{"compound": "chalcopyrite ZnGeN2", "system": "temperature: 300", "method": "r²SCAN", "lattice thermal conductivity in its best direction at 300 K by the Boltzmann equation in r2SCAN [W/(m K)]": 69.26, "mean lattice thermal conductivity with one isotope of each element at 300 K by the Boltzmann equation in r2SCAN [W/(m K)]": 70.05, "share of the heat-carrying phonons' scattering that is by four-phonon collisions at 300 K by the Boltzmann equation in r2SCAN [%]": 3.5, "free path beyond which half of the heat is carried at 300 K by the Boltzmann equation in r2SCAN [nm]": 320.7, "lattice thermal conductivity along a at 300 K by the Boltzmann equation in r2SCAN [W/(m K)]": 61.56, "lattice thermal conductivity along b at 300 K by the Boltzmann equation in r2SCAN [W/(m K)]": 61.56}